r2SCAN meta-GGA run on tetragonal V₅Cs₂O₁₃ [I4mm] finished: highest magnetic moment on any atom = 0.53 μ_B, saturation magnetisation μ_0M_s = 0.00 T, energy of the lowest non-ferromagnetic order relative to the ferromagnetic state = -12 meV per magnetic atom
r2SCAN+rVV10 run on GdH2Cl [R-3m] finished: highest magnetic moment on any atom = 6.82 μ_B, saturation magnetisation μ_0M_s = 0.00 T, energy of the lowest non-ferromagnetic order relative to the ferromagnetic state = -4 meV per magnetic atom